## H/Si0.5Ge0.5(100)-(2×1) (two H per dimer, one on each atom), reaction Si-H* + HfCl4 → Si-Cl* + HfHCl3, cell footprint 1.22 nm²
HSE06-D3(BJ)//r2SCAN+rVV10 results
remark: not checked against measurements; one random arrangement of the alloy
reaction energy with the products still adsorbed, referenced to the separated reactants: 0.25 eV
ΔE_rxn (separated reactants → separated products): 1.08 eV
desorption energy E_des of the gas-phase product: 0.83 eV

## CH2CCH2* → CH2CCH* + H* on Ir(211)
RPBE//rev-vdW-DF2 results
remark: not checked against measurements
energy of reaction with all species adsorbed separately: -0.19 eV

## CH3CH(CH3)CHC(CH3)CH3* → CH3C(CH3)CHC(CH3)CH3* + H* on Ru(10-11)
r2SCAN+rVV10//rev-vdW-DF2 results
remark: not checked against measurements
energy of reaction with all species adsorbed separately: -0.68 eV

## the reaction H2* → 2 H* on Mo(110) precovered with 4.5 N(CH3)2 per nm², 1.12 nm² cell
RPBE//rev-vdW-DF2 results
remark: not checked against measurements; it may split as it lands
energy of reaction with all species adsorbed separately: -1.08 eV

## bare TiN(100) slab, reaction RuCp2 → C10H9Ru* + H* (by C-H scission, with the H going to the surface's N; RuCp2 = bis(cyclopentadienyl)ruthenium) at a full inhibitor layer of acetic acid (bound by AcOH → C2H3O2* + ½ H2; 5.6 per nm²), cell footprint 1.78 nm²
rev-vdW-DF2//r2SCAN+rVV10 results
remark: not checked against measurements; a product has no bond to the surface, and might desorb
reaction energy with the products still adsorbed, referenced to the separated reactants: 2.50 eV

## Si(100)-(2×1) passivated with one Cl per dimer atom (two per dimer), etch step (*Ge)2SiCl2 → the surface without it + SiCl2(g) (SiCl2 leaving; once the site has reacted with 1 Cl2; Ge in place of three of the site's Si neighbours), simulation cell with a 1.18 nm² cross-section parallel to the surface
r2SCAN+rVV10 results
remark: not checked against measurements; includes the strain of a crowded layer
ΔE to the adsorbed final state, prior to desorption: 1.07 eV

## CF3* → CF2* + F* on Cu(111)
optB88-vdW//rev-vdW-DF2 results
remark: not checked against measurements
energy of reaction with all species adsorbed separately: 0.23 eV

## methylated a-SiO2 representing SiOCH, with surface densities of 2.8 nm⁻² for Si-CH3 and 1.4 nm⁻² for OH, reaction [C4H9O3P]H* + RuO4 → [C4H9O3P]ORuO2(OH)* at a full inhibitor layer of butylphosphonic acid (bound by BuPO3H2 + OH* → PC4H10O3* + H2O; 0.7 per nm²), cell footprint 1.45 nm²
ωB97M-V//r2SCAN+rVV10 results
remark: not checked against measurements; one patch of a glass that a learned potential made; the slab may have a lower form
reaction energy with the products still adsorbed, referenced to the separated reactants: -2.71 eV

## the reaction CH3CC* → CH2CC* + H* on Si-terminated tetragonal MoSi2(112)
r2SCAN+rVV10//rev-vdW-DF2 results
remark: not checked against measurements; the surface itself rearranges
energy of reaction with all species adsorbed separately: 0.41 eV

## the reaction Ta(NH3)* → Ta* + NH3* on N-terminated ε-TaN(10-11)
optB88-vdW//rev-vdW-DF2 results
remark: this method puts whole depositions too far uphill
energy of reaction with all species adsorbed separately: -0.04 eV

## cyclo[CH2CH2CH2CH2CH2]* → cyclo[CH2CH2CH2CH2CH]* + H* on Al-terminated θ-CuAl2(001)
optB88-vdW//rev-vdW-DF2 results
remark: not checked against measurements
energy of reaction with all species adsorbed separately: 0.20 eV

## WOCl2* → WCl2* + O* on W(110)
r2SCAN+rVV10//rev-vdW-DF2 results
remark: this method puts whole depositions too far uphill
energy of reaction with all species adsorbed separately: -0.95 eV